Cs2SrSnGeTe4 (Cm) (using the Cs2SrSnGeSe4 cell parameters) was studied in GW (G0W0@r²SCAN), where its theoretical direct band gap equals 1.663 eV. Within r2SCAN meta-GGA, SrH2F4 (Fddd) (using the CaH2F4 cell parameters) is found to have a theoretical direct band gap of 8.982 eV. α-CF4 (C2/c) was studied in r²SCAN+D3(BJ), where its theoretical direct band gap equals 10.53 eV. C6H4ClNO (P2_1) was studied in HSE06+D3(BJ), where its theoretical direct band gap equals 2.167 eV.